GaAlS₂F₂ (Pm) / r2SCAN+D3(BJ) / atomic volume 19.0 Å^3/atom
RhRuFeGe (F-43m) / WC (remark: doubtful: it includes the strain energy of another functional's geometry) / E_form -0.23 eV/atom
BSi₂Bi (I-42d) / vdW-DF2 / E_form 0.36 eV/atom
AuV (P2/m) / SevenNet-l3i5 (machine-learned potential) / bulk modulus B_0 166 GPa